HSE06 predicts that Cd on C's site in Si2CN4 in Aea2 has a nearest-neighbor Cd-N distance (charge state +4) of 2.20 Å, a distance of the Cd atom from the lattice site, charge +4 of 2.74 Å, a nearest-neighbor Cd-N distance (charge state +3) of 2.30 Å, a distance of the Cd atom from the lattice site, charge +3 of 2.47 Å, a nearest-neighbor Cd-N distance (charge state +2) of 2.27 Å and a distance of the Cd atom from the lattice site, charge +2 of 1.83 Å.